Calculated properties

r2SCAN+U predicts that CsUPuO6 (space group Imma) has an average atomic basin volume of cesium from Bader analysis of 41.6 Å³, an average atomic basin volume of uranium from Bader analysis of 14.3 Å³, an average atomic basin volume of plutonium from Bader analysis of 14.8 Å³ and an average atomic basin volume of oxygen from Bader analysis of 17.0 Å³.

DFT-r2SCAN predicts that Ni3Zn5 (space group Cmmm, #65) has a bare intraband plasma frequency ħω_p of 5.51 eV, a smallest principal value of unscreened ħω_p of 4.70 eV, a position of the lowest plasmon resonance of 13.76 eV, a −ε1/ε2 at 633 nm of 0.43, a percentage of solar radiation absorbed by an opaque slab of 37 % and a T_vis of a 10 nm film of 39 %.

r2SCAN+U gives BaInCrF6 (space group P3m1) a number of 3d electrons per chromium atom in filled states of 3.9, a chromium 3d band centre (filled states only, valence band top at zero) of -3.03 eV, a number of 2p electrons per fluorine atom in filled states of 5.7 and a fluorine 2p band centre (filled states only, valence band top at zero) of -4.53 eV.

DFT-r2SCAN gives bixbyite Al2O3 a number of 3p electrons per aluminum atom in filled states of 0.7, an aluminum 3p band centre (filled states only, valence band top at zero) of -3.57 eV, a number of 2p electrons per oxygen atom in filled states of 5.2 and an oxygen 2p band centre (filled states only, valence band top at zero) of -2.48 eV.

r2SCAN+rVV10 shifted to the HSE06 gap predicts that TlPbPS4 (space group Pnma, #62) has a refractive index in the long-wavelength limit of 2.63, an optical dielectric constant of 6.92, a n(589 nm) of 2.83, a birefringence Δn at long wavelengths of 0.054, a birefringence at 589 nm of 0.047 and a constringence of 9.9.

r2SCAN+U predicts that BaSrCoWO6 (space group R3m, #160) has a ΔHf of -2.62 eV atom⁻¹.

DFT-r2SCAN predicts that K2Pb(BO3)2 (space group R-3m, #166) has an in-plane (ab) hole effective mass of 1.1 mₑ and a mh* along c of 28 mₑ.

r2SCAN+U predicts that CsFeF3 (space group C2/c, #15) has a stiffness matrix element C11 of 91.0 GPa, a stiffness matrix element C12 of 45.4 GPa, a stiffness matrix element C13 of 41.0 GPa, a stiffness matrix element C22 of 79.4 GPa, a stiffness matrix element C23 of 39.6 GPa and a stiffness matrix element C33 of 91.8 GPa.

DFT-r2SCAN predicts that Y2CoZn (space group P4/mmm) has a plasma frequency ωp of 3.69 eV, a square root of the mean-square Fermi velocity of 4.45 ×10⁵ m/s, a resistivity–mean free path product (ρλ) of 16.7 ×10⁻¹⁶ Ω m², an ωp,min of 2.39 eV, a plasma frequency along the direction where it is highest of 4.19 eV and a product of bulk resistivity and mean free path (ρ0λ) along the optimal axis of 13.1 ×10⁻¹⁶ Ω m².

DFT-r2SCAN predicts that La6N5F (space group C2/m, #12) has a product of resistivity and electron mean free path along the least favourable axis of 23.6 ×10⁻¹⁶ Ω m².

r2SCAN+rVV10 shifted to the HSE06 gap gives BaAgSbSe3 (space group C2/c, #15) a refractive index along the b axis at 589 nm of 3.16, a principal refractive index at 589 nm (axis inclined 8° to c) of 3.24 and a refractive index (589 nm, nearly ⊥ bc plane) of 3.57.

DFT-r2SCAN predicts that Sc2HfRu2 (space group Cmmm) has a Sc–Ru nearest-neighbor distance of 2.74 Å and a Hf–Ru nearest-neighbor distance of 2.78 Å.

DFT-r2SCAN gives Ti3V3Au2 (space group R32) an average Bader charge of Ti of 1.09 e, an average Bader charge of V of 0.41 e and an average Bader charge of Au of -2.25 e.

DFT-HSE06 predicts that RbTmZnTe3 (space group Cmcm, #63) (remark: 4f levels left out) has a theoretical minimum direct band gap of 2.09 eV, a theoretical Eg^SOC of 1.86 eV and a theoretical lowest direct bandgap including spin-orbit interaction of 1.86 eV.

r2SCAN+rVV10 gives YbPSe4 (space group P-1, #2) a density of states at the Fermi level with spin-orbit coupling of 0.57 per eV per atom.

DFT-r2SCAN predicts that Ra2PbHfO6 (space group Fm-3m, #225) has a theoretical lowest direct bandgap including spin-orbit interaction of 2.53 eV.

DFT-HSE06 predicts that Cs2CdBr2Cl2 (space group I4/mmm, #139) has a theoretical band gap of 4.06 eV.

DFT-r2SCAN predicts that TaPt8Zn2 (space group C2/m, #12) has a V/N of 15.1 Å^3/atom.

DFT-r2SCAN gives Ag2CmO4 (space group C2/c, #15) an energy above the convex hull of 0.0 meV/atom, a crystal binding energy relative to isolated atoms of 4.39 eV atom⁻¹, a theoretical density of 9.49 g/cm3, a total magnetic moment of 6 μB per formula unit and a heat of formation with spin-orbit effects included of -1.405 eV atom⁻¹.

r2SCAN+rVV10 shifted to the HSE06 gap gives BeSe (space group P-3m1, #164) a refractive index for 589 nm light polarised normal to the c axis of 2.38 and a n (E ∥ c, λ = 589 nm) of 2.35.

r2SCAN+U predicts that Cu2MnCr3O8 (space group R-3m, #166) has a bare intraband plasma frequency ħω_p of 0.41 eV, a smallest principal value of unscreened ħω_p of 0.34 eV, a position of the lowest plasmon resonance of 9.91 eV, a percentage of solar radiation absorbed by an opaque slab of 79 %, a T_vis of a 10 nm film of 73 % and a width of the energy range where the principal components of Re ε differ in sign of 0.00 eV.

DFT-r2SCAN predicts that MnAu6Sn (space group C2/m, #12) has a ΔHf of -0.11 eV atom⁻¹.

r2SCAN+rVV10 gives TaNbCTe2 (space group P3m1) a Ta–C nearest-neighbor distance of 2.24 Å, a Nb–C nearest-neighbor distance of 2.28 Å, a Nb–Te nearest-neighbor distance of 2.82 Å and a Ta–Te nearest-neighbor distance of 2.82 Å.

DFT-HSE06 gives C13H20Cl2N2Ru (space group Cc, #9) a theoretical band gap of 4.00 eV.